| Crystal | Symmetry | System | Method | Remark | Result |
|---|---|---|---|---|---|
| rhombohedral Mo5Al2C2N | R-3m | - | PET-OMat-S (machine-learned potential) | - | second-order elastic constant C44 108.7 GPa; Poisson's ratio (Voigt–Reuss–Hill average) 0.334; aggregate compressional wave velocity V_P 6.523 km/s; v_t (polycrystal) 3.255 km/s; θ_D from the mean sound velocity 467.1 K |
| cubic Pd6Cu2B | Fm-3m | - | r²SCAN | doubtful: two programs disagree under PBEsol | refractive index n (λ = 193 nm) 1.449 |
| Cd4OS3 | Pmn21 | -1.5% uniaxial strain along [100] | r²SCAN | - | average electron effective mass 0.14 m₀ |
| cubic WSe2 | Pa-3 | at a pressure of 8 GPa | rev-vdW-DF2 | - | average DOS within approximately ±0.4 eV of the Fermi level 1.094 states/eV per atom; relative enthalpy ΔH vs. the P-6m2 polymorph 536.9 meV/atom |
| ReAl | Pm-3m | - | r²SCAN | - | mass per unit volume 12.59 g/cm³; average nearest-neighbor distance 2.634 Å; a-axis lattice constant 3.041 Å; ⟨d_NN⟩ (Re site, 8-fold coordination) 2.634 Å |
| tetragonal Ba2OTe | P4/nmm | (001) biaxial strain, ε = -2% | GAM | - | E_onset (α = 10 μm⁻¹) 2.807 eV; R(589 nm) 21.78 %; refractive index n (λ = 589 nm) 2.748; Im(ñ) at 589 nm 0.065; refractive index n (λ = 193 nm) 1.214; Im(ñ) at 193 nm 1.705 |
| Pt4NiCu5 | C2/m | - | r²SCAN | - | cell volume per atom 13 Å³ per atom |
| trigonal PtSn2V2S10 | P-3m1 | - | rev-vdW-DF2 | - | net spin moment 0.1 Bohr magnetons per atom |
| tetragonal Ti3Ru2Al | P4/mmm | - | LDA (VWN) | - | average DOS within approximately ±0.2 eV of the Fermi level 0.756 states/eV per atom |
| rhombohedral WMo2Ni | R-3m | - | PET-OMat-S (machine-learned potential) | - | cell volume per atom 15 Å³ per atom |
| trigonal Mo2S2SeTe | P3m1 | (0001) biaxial strain, ε = -3% | rev-vdW-DF2 | without LO-TO splitting | ω_max(Γ) 433 cm⁻¹ |
| ZrGe | P63/mmc | - | PBEsol | - | cell volume per atom 21 Å³ per atom |